With r²SCAN+rVV10 on rev-vdW-DF2 geometries, we obtain for an ordered monolayer of the phosphonic acid C12H27O3P (R-PO(OH)2 → RPO3H* + H*, R = dodecyl, H* on a surface anion) on bare hexagonal La2O3(0001) (areal density 3.74 nm⁻², 2-molecule supercell) (remark: this kind of calculation missed its lab check; such changes were mostly too negative; protons moved, so the layer isn't quite the equation's product; includes a rearrangement of the surface) a change in work function on coating (the step in the vacuum level, with no band bending) of -0.12 eV. Calculations on N_i near the SiO2/Si3N4 interface (3.1 Å into the amorphous Si3N4 from interface 1, bonded to 1 N + 2 Si at charge +1, bonded to 3 Si at charge -3, Fermi level at the VBM of amorphous Si3N4, against N2 molecules) with HISS (remark: one site in one model; not checked against measurements) yield a formation energy (charge +1) of 0.20 eV, a formation energy (charge 0) of 1.41 eV, a formation energy (charge -1) of 3.45 eV, a formation energy (charge -2) of 7.47 eV and a formation energy (charge -3) of 11.25 eV. Calculations on a 5L MoSe2 stack with AbA BcB CaC BcB AbA stacking (stacking written from the bottom layer up, anion sites capitalized) with HSE06 on r²SCAN+rVV10 geometries (remark: not checked against measurements) yield a valence band maximum relative to the vacuum above (at Γ) of -5.358 eV, a share of the valence band maximum on layer 1 from the bottom of 4 %, a share of the valence band maximum on layer 2 from the bottom of 24 %, a share of the valence band maximum on layer 3 from the bottom of 44 %, a share of the valence band maximum on layer 4 from the bottom of 24 % and a share of the valence band maximum on layer 5 from the bottom of 4 %. With r²SCAN+rVV10, we obtain for the band of the N-H stretch of NH bonded to three Mo (one mode per cell) at the reacting site after the step NH2* → NH* + H* (earlier: NH2 is adsorbed alone) on uncovered (110) face of molybdenum (cell area 1.1 nm²) (remark: such values missed their lab check in r2SCAN+rVV10; the product may have lower forms) a harmonic wavenumber of 3451 cm-1, an anharmonic wavenumber (Morse estimate) of 3285 cm-1 and a harmonic wavenumber with D in place of H of 2524 cm-1. Calculations on the reaction CHCHC* → CHC* + CH* on Si-terminated Mo5Si3(110) with harmonic transition-state theory on rev-vdW-DF2 (remark: this method missed its lab check on barriers) yield a log10 of the forward rate constant in s⁻¹ (200 °C) of 4.9, a log10 of the forward rate constant in s⁻¹ (300 °C) of 6.3, a log10 of the forward rate constant in s⁻¹ (400 °C) of 7.4 and a log10 of the backward rate constant in s⁻¹ (300 °C, per site at unit coverages) of 5.5. Calculations on the vacancy-S pair (V_N–S_N) in GaN (lowest-energy structure taken separately for each charge) with DD-r²SCAN (remark: not checked against measurements) yield a lowest principal value of the elastic dipole (positive if it expands the crystal) (charge +1, Fermi level at the valence band top) of 9.7 eV, a middle principal value of the elastic dipole (positive if it expands the crystal) (charge +1, Fermi level at the valence band top) of 12.2 eV and a highest principal value of the elastic dipole (positive if it expands the crystal) (charge +1, Fermi level at the valence band top) of 20.4 eV. With HSE06, we obtain for an O vacancy with added S near the interface of amorphous Al2O3 on amorphous In3GaZn2O8 (0.4 Å into the amorphous Al2O3 from interface 1) (remark: one site in one model; a metastable level; the glass itself may hold the carrier; this method missed its lab check) a transition level above valence band of amorphous In3GaZn2O8 (+3/+2) of 0.89 eV. With HSE06 on r²SCAN+rVV10 geometries, we obtain for tetragonal (P42/nmc) ZrO2 with Y on 12.5% of the cation sites and compensating vacancies on 3.12% of the O sites (clamped to the polar phase's (111) plane at +2% biaxial strain, in its own lowest orientation, one quasi-random Zr28Y4O62 cell) (remark: not checked against measurements; the polar phase is strongly distorted; a more distorted form of the stress-free polar phase is lower; the tetragonal cell is distorted, and is tetragonal only on average) a highest filled level relative to the polar Pca21 film's (aligned at the anions) of -0.07 eV and a lowest empty level relative to the polar Pca21 film's (aligned at the anions) of 0.38 eV. Calculations on a surface O atom (bonded to 2 Ga, and to Ga of the adsorbate; 1.8 Å below the adsorbate-free surface's top heavy atom) beside the adsorbed product of the step O-GaMe2* + N2O → O-GaMe(OMe)* + N2 (earlier: GaMe3 binds at O-H and loses Me as CH4) on β-phase Ga2O3 (010) facet with a hydroxyl layer of 5.8 terminally bound and 5.8 bridge-bonded OH per nm² (surface coverage 0.73 nm⁻²) with r²SCAN ΔSCF on r²SCAN+rVV10 geometries (remark: its lab check passed, but had no case like this; the product may have lower forms) yield a core-level O 1s binding energy (from the vacuum level of the adsorbate-free surface, calibrated to one measured line) of 536.23 eV, a core-level O 1s binding-energy shift (relative to the substrate's own line) of 0.49 eV, an initial-state part of the O 1s shift (relative to the substrate's own line) of 0.38 eV and a final-state (screening) part of the O 1s shift (relative to the substrate's own line) of 0.11 eV. With r²SCAN on HSE06 geometries, we obtain for the Ta-Ca pair (Ta_Hf–Ca_Hf) in baddeleyite-type HfO2 (charge -2, spin 1/2, about C1 symmetry, nucleus: O with 3 Hf at 2.09 to 2.29 Å and 1 Ta at 2.26 Å, 2.26 Å from the atom with the most spin) a quadrupole coupling eQVzz/h of ¹⁷O of -1.12 MHz and a net spin on the atom (in its Voronoi cell) of 0.040 electrons. Calculations on a Ga atom (bonded to 4 O at 1.83 to 1.90 Å) in amorphous In-Ga-Zn-O (In:Ga:Zn = 1:2:1) (pristine structure from quench run 5) with HSE06 on r²SCAN geometries (remark: such values missed their lab check; a learned potential made the glass) yield a quadrupole coupling C_Q of ⁷¹Ga of 13.0 MHz. With harmonic transition-state theory on r²SCAN+rVV10//rev-vdW-DF2, we obtain for the reaction HI* → H* + I* on Si-terminated tetragonal MoSi2(112) precovered with 6.5 I per nm² (1.24 nm² cell) (remark: the same calculation in rev-vdW-DF2 missed its lab check on clean surfaces' barriers; the surface itself rearranges; the layer has a lower arrangement that the search missed) a log10 of the forward rate constant in s⁻¹ (200 °C) of 8.6, a log10 of the forward rate constant in s⁻¹ (300 °C) of 9.2 and a log10 of the forward rate constant in s⁻¹ (400 °C) of 9.7. With optB88-vdW//rev-vdW-DF2, we obtain for adsorbed WOCl4 on tetragonal WSi2(112) (Si termination, 7.2 H/nm² preadsorbed) (surface cell area 1.24 nm²) (remark: the same calculation in rev-vdW-DF2 missed its lab check on clean surfaces; the layer rearranges into a higher form than its reference, and a lower one may exist; an adsorbed state may be short-lived) a change in adsorption energy from the clean surface (positive if weaker) of 0.78 eV. With HSE06 ΔSCF on r²SCAN+rVV10 geometries, we obtain for a C atom (in C4H10AlO; bonded to 3 H and Al) of reacted AlMe2(OiPr) (split into C4H10AlClO (with Cl from the slab, with no bond to the surface) and CH3 (on Ge)) on Si0.5Ge0.5(100)-(2×1), with one Cl on each dimer atom (coverage 0.82 per nm²) (remark: its lab check passed, but had no case like this; one random arrangement of the alloy; other products may be lower) a core-level C 1s binding energy (from the vacuum level of the adsorbate-free surface, calibrated to one measured line) of 289.15 eV. With r²SCAN, we obtain for Sn-for-Ta substitution in amorphous Ta39Al14N47 (arithmetic mean over sites) (remark: a learned potential made the glass) a Bader charge of Sn of 0.27 e, a Bader volume of Sn of 21.1 Å³, a magnetic moment of Sn of 0 μB and a distance from Sn to its nearest atom of 2.36 Å. With rev-vdW-DF2//r²SCAN+rVV10, we obtain for the reaction HfI2* + 2 F* → Hf vacancy + HfF2I2(g) at a top Hf atom (originally bonded to 6 F) on glassy HfOF2 (1.39 nm² surface cell) (remark: not checked against measurements; a state may be metastable; one site of one small amorphous model) a desorption energy of the etch product of 1.97 eV. Calculations on a C atom (bonded to 3 H and N; C-N 1.52 Å) of intact adsorbed SiMe3(NMe2) on AlN(0001), with three F for every four top Al atoms (coverage 1.00 per nm²) with r²SCAN ΔSCF on r²SCAN+rVV10 geometries (remark: its lab check passed, but had no case like this; the slab has an unscreened polarization field; the slab's own field lowers the top's lines by roughly 0.55 eV against the substrate's; a bond of the surface opens) yield a core-level C 1s binding energy (from the vacuum level of the adsorbate-free surface, calibrated to one measured line) of 290.90 eV. With ωB97X-D3(BJ), we obtain for gaseous MoCl5(OSiMe3)⁻ (doublet, anion of: pentachloro(trimethylsiloxo)molybdenum) a zero-point energy of 3.334 eV. With ωB97X-D3(BJ), we obtain for the transition state of the gas-phase protolysis TaCp(CO)4 + HBr → TaBr(CO)4 + CpH (on the S = 0 spin surface) a H-C distance (forming bond) of 1.22 Å and a H-C Mayer bond order (forming bond) of 0.61. Calculations on interstitially dissolved C in the subsurface region of RuAl(110) terminated by Al and Ru (1.3 × 10¹⁴ C atoms/cm², most stable position in the 2.15–4.3 Å depth range) with rev-vdW-DF2 yield a largest displacement of a host atom of 0.55 Å and a strain energy of the host lattice of 1.26 eV. Calculations on an O atom (bonded to 1 In, 2 Ga and 1 Zn; 2.70 Å from the defect) at an O vacancy with one H 2.2 Å away (charge -1; as H on metal; the missing O was bonded to 1 In, 1 Ga and 2 Zn; the metals nearest to the vacant site are Zn at 1.4 Å, Ga at 1.5 Å, Zn at 2.0 Å, In at 2.4 Å and Zn at 3.4 Å) in amorphous In-Ga-Zn-O (In:Ga:Zn = 4:2:3) with HSE06 on r²SCAN geometries (remark: such values missed their lab check; a learned potential made the glass; it may ionize in a larger cell; metals trap two of the electrons, and in HSE06 such forms are almost never as stable as charge +1) yield a quadrupole coupling C_Q of ¹⁷O of 4.03 MHz. Calculations on a bilayer of H-MoSTe (S-Mo-Te from the bottom) sliding from AbA BcB to AbA CaC stacking (stacking written from the bottom layer up, anion sites capitalized) with optB86b-vdW (remark: not checked against measurements; rough, as the gap is nearly or fully closed; sensitive to the choice of valence shells) yield an interlayer binding energy (in AbA BcB stacking) of 27.12 meV/Å², a sliding barrier (out of AbA BcB stacking) of 27.76 meV per unit cell, a sliding barrier per area (out of AbA BcB stacking) of 2.875 meV/Å², a sliding barrier (out of AbA CaC stacking) of 9.90 meV per unit cell and a peak interlayer shear stress (out of AbA BcB stacking) of 679 MPa. Calculations on monoclinic Hf0.75Zr0.25O2 (P21/c) alloyed with Si at 3.12% of the metal sites (zero stress, one Hf23Zr8SiO64 special quasirandom structure (SQS)) with r²SCAN+rVV10 yield an effective coordination number of O of 3.3 and a mean bond length of O of 2.107 Å. With LAK on r²SCAN geometries, we obtain for an O atom (bonded to 2 Ga; to 1 In and 2 Ga without the defect; 3.68 Å from the defect) at an O vacancy holding two H (charge +2; as one H on metal and a hydroxyl; the missing O was bonded to 2 In and 1 Ga; nearest metals Ga at 1.9 Å, In at 2.7 Å, Ga at 3.0 Å, Ga at 3.2 Å and In at 3.4 Å) in a-InGaO (In:Ga = 1:2) (remark: such values missed their lab check; a learned potential made the glass) a quadrupole coupling C_Q of ¹⁷O of 3.67 MHz.